Computed values

We ran PBEsol on hexagonal MnFeP (P-62m) and found that its magnetic moment is 1.3 μ_B/atom.